First-principles data

A Ge-for-As substitution (GeAs) (site 4 of 5) in Al7 As5 P2 [R3m] (1 out of 15) was studied in r2SCAN+rVV10 (remark: doubtful: the moment doesn't fit the electron count, so bands are partly filled on this k-mesh), where its M_tot per cell equals 0.556 μ_B and its largest atomic spin magnetic moment equals 0.069 μ_B.
Within PBE, a neutral S vacancy in spinel CdCr2S4 [Fd-3m] (28-atom cell) is found to have a M_tot per cell of 24 μ_B and a largest atomic spin magnetic moment of 2.753 μ_B.
A Bi-for-Se substitution (BiSe) in Cd1 K2 O6 Se2 [R-3m] (1 out of 8) was studied in r²SCAN, where its M_tot per cell equals 1 μ_B and its largest atomic spin magnetic moment equals 0.219 μ_B.
Within PBE, a Pb-for-Sc substitution (PbSc) (site 2 of 2) in Al1 Ga1 N4 Sc2 [I-4] (10% Pb-doped) is found to have a M_tot per cell of 0.926 μ_B and a largest atomic spin magnetic moment of 0.163 μ_B.
A Si-for-Sb substitution (SiSb) in As1 Ga4 P2 Sb1 [R3m] (1 out of 4) was studied in PBEsol (remark: doubtful: the moment doesn't fit the electron count, so bands are partly filled on this k-mesh), where its M_tot per cell equals 0.536 μ_B and its largest atomic spin magnetic moment equals 0.086 μ_B.
A neutral missing Ti atom (VTi) (site 1 of 2) in Ba1 O6 Sr1 Ti2 [P4mm] (supercell size: 30 atoms) was studied in PBEsol, where its M_tot per cell equals 3.998 μ_B and its largest atomic spin magnetic moment equals 0.563 μ_B.
Within PBEsol, a neutral Ga-on-Sb antisite defect (GaSb) (site 1 of 6) in Al1 Ga2 Sb3 [P3m1] (supercell size: 36 atoms) (remark: doubtful: the moment doesn't fit the electron count, so bands are partly filled on this k-mesh) is found to have a M_tot per cell of 0.588 μ_B and a largest atomic spin magnetic moment of 0.035 μ_B.
A neutral missing Sn atom (VSn) (site 1 of 2) in ordered Sn0.75Ge0.25O2 [Cmmm] (supercell size: 24 atoms) was studied in PBEsol, where its M_tot per cell equals 3.996 μ_B and its largest atomic spin magnetic moment equals 0.469 μ_B.
Within PBE, a neutral missing Ge atom (VGe) (4-fold site) in ordered Ge1.5Si1.5N4 [Imm2] (supercell size: 28 atoms) is found to have a M_tot per cell of 0.083 μ_B and a largest atomic spin magnetic moment of 0.011 μ_B.
Within PBE+D3(BJ), C substituting for N (site 1 of 2) in β-Si3N4 [P63/m] (1 in 16) is found to have a M_tot per cell of 1 μ_B and a largest atomic spin magnetic moment of 0.352 μ_B.
Within PBEsol, an In-for-Pb substitution (InPb) in orthorhombic PbF2 (12.5% In-doped) is found to have a M_tot per cell of 1 μ_B and a largest atomic spin magnetic moment of 0.301 μ_B.
A neutral F interstitial (F_i) in cubic CdF2 (supercell size: 24 atoms) was studied in PBE, where its M_tot per cell equals 1 μ_B and its largest atomic spin magnetic moment equals 0.446 μ_B.
A neutral Ga vacancy (site 1 of 2) in Ga3AlB2P6 [Cm] (36-atom cell) was studied in PBEsol (remark: doubtful), where its M_tot per cell equals 0.000 μ_B and its largest atomic spin magnetic moment equals 0.000 μ_B.
Within PBE, a Bi-for-Zr substitution (BiZr) (site 1 of 2) in Ge1 O8 Si1 Zr2 [I-4] (1 out of 4) (remark: doubtful) is found to have a M_tot per cell of 0.417 μ_B and a largest atomic spin magnetic moment of 0.076 μ_B.
Within PBE+D3, an As-for-S substitution (AsS) in demicheleite-(Cl) (BiSCl) [Pnma] (1 out of 8) (remark: doubtful: the moment doesn't fit the electron count, so bands are partly filled on this k-mesh) is found to have a M_tot per cell of 0.691 μ_B and a largest atomic spin magnetic moment of 0.291 μ_B.
Within PBEsol, a neutral Mg-on-Si antisite defect (MgSi) in chalcopyrite MgSiN2 (supercell size: 32 atoms) is found to have a M_tot per cell of 2 μ_B and a largest atomic spin magnetic moment of 0.231 μ_B.
Br substituting for Se (next to 2 Pt and 1 Se) in PtPdSe2S2 [P-1] (25% Br) was studied in rev-vdW-DF2, where its M_tot per cell equals 0.979 μ_B and its largest atomic spin magnetic moment equals 0.287 μ_B.
Within PBEsol, a Mg-for-Li substitution (MgLi) in Cs1 Li1 Mo1 O4 [F-43m] (1 out of 4) (remark: doubtful: the moment doesn't fit the electron count, so bands are partly filled on this k-mesh) is found to have a M_tot per cell of 0.769 μ_B and a largest atomic spin magnetic moment of 0.074 μ_B.
Mo substituting for Sb in Na3SbSeS3 [R3m] (1 in 4) was studied in r²SCAN, where its M_tot per cell equals 1 μ_B.
Within PBEsol, a neutral missing Zn atom (VZn) in stannite Cu2ZnGeS4 [I-42m] (supercell size: 32 atoms) (remark: doubtful: the moment doesn't fit the electron count, so bands are partly filled on this k-mesh) is found to have a M_tot per cell of 0.725 μ_B and a largest atomic spin magnetic moment of 0.042 μ_B.
A Cd-for-Ga substitution (CdGa) (site 1 of 3) in Ga3 In1 S1 Se3 [P3m1] (16.7% Cd-doped) was studied in r2SCANh+D4 (remark: doubtful), where its M_tot per cell equals 0.280 μ_B and its largest atomic spin magnetic moment equals 0.177 μ_B.
An Al-for-Si substitution (AlSi) (site 4 of 5) in ordered Ge0.5Si2.5N4 [Pm] (1 out of 10) was studied in PBE+D3 (remark: doubtful: the moment doesn't fit the electron count, so bands are partly filled on this k-mesh), where its M_tot per cell equals 0.662 μ_B and its largest atomic spin magnetic moment equals 0.063 μ_B.
An As-for-O substitution (AsO) in ordered Sr0.5Ca0.5O [R-3m] (1 out of 14) was studied in PBE+D3(BJ), where its M_tot per cell equals 1 μ_B and its largest atomic spin magnetic moment equals 0.266 μ_B.
Within PBEsol, a K-for-Ba substitution (KBa) (site 1 of 3) in Ba3 Cd1 F8 [Pm] (1 out of 6) is found to have a M_tot per cell of 1 μ_B and a largest atomic spin magnetic moment of 0.166 μ_B.
Within r²SCAN, a Sb-for-Si substitution (SbSi) (site 2 of 2) in O8 Sc1 Si2 Ta1 [I-4m2] (1 out of 6) is found to have a M_tot per cell of 0.999 μ_B and a largest atomic spin magnetic moment of 0.193 μ_B.
Within r²SCAN, Si substituting for Al in Sc2InAlO6 [R3] (1 in 4) (remark: doubtful) is found to have a M_tot per cell of 0.407 μ_B and a largest atomic spin magnetic moment of 0.013 μ_B.
Within PBE+D3(BJ), an As-for-Se substitution (AsSe) (site 3 of 3) in ordered GaSe0.75S0.25 [Pm] (1 out of 12) (remark: doubtful) is found to have a M_tot per cell of 0.240 μ_B and a largest atomic spin magnetic moment of 0.025 μ_B.
Within LDA, a Re-for-Mo substitution (ReMo) in a sheet of Mo1 Te2 (14.3% Re-doped) (remark: doubtful: the moment doesn't fit the electron count, so bands are partly filled on this k-mesh) is found to have a M_tot per cell of 0.539 μ_B and a largest atomic spin magnetic moment of 0.134 μ_B.
A Mg-for-Zn substitution (MgZn) (site 3 of 3) in Co1 O4 Zn3 [Pm] (1 out of 12) was studied in PBE, where its M_tot per cell equals 0.000 μ_B and its largest atomic spin magnetic moment equals 2.448 μ_B.
Within PBEsol, a N-for-O substitution (NO) (site 3 of 3) in ordered Ge0.25Si0.75O2 [Cmmm] (1 out of 32) is found to have a M_tot per cell of 1 μ_B and a largest atomic spin magnetic moment of 0.531 μ_B.
A neutral Co-on-Ta antisite defect (CoTa) in Co2 Ir1 Ta1 [P4/mmm] (supercell size: 32 atoms) was studied in PBEsol (remark: doubtful), where its M_tot per cell equals 7.686 μ_B.
Within PBEsol, a Sb-for-Mg substitution (SbMg) (site 2 of 3) in Cd3 Mg3 Se1 Te5 [P3m1] (1 out of 9) (remark: doubtful: the moment doesn't fit the electron count, so bands are partly filled on this k-mesh) is found to have a M_tot per cell of 0.779 μ_B and a largest atomic spin magnetic moment of 0.174 μ_B.